Simulation summary

We ran r²SCAN+U on Ni15MgSi8O32 (space group C2/m, monoclinic) and found that its formation energy from the elements is -2.12 eV atom⁻¹.